| Formula | Symmetry | Case | Theory | Result |
|---|---|---|---|---|
| AuPdZn | I4mm, #107 | (001) in-plane biaxial strain of +1.5% | HSE | wavenumber of the lowest-lying optical phonon at the Brillouin zone centre (negative if imaginary) 101.3 cm^-1 |
| Ca$_{3}$Se$_{2}$Te | P$\bar{3}$m1, #164 | - | r²SCAN | wavenumber of the lowest-lying optical phonon at the Brillouin zone centre (negative if imaginary) 82.65 cm^-1; κ$_{l}$,avg (300 K) 6.640 W/m-K; κ$_{ph}$(300 K) perpendicular to the c axis 6.667 W/m-K; lattice thermal conductivity κ$_{L}$ along c at room temperature 6.587 W/m-K; average κ$_{L}$ at room temperature (isotopically pure) 6.973 W/m-K |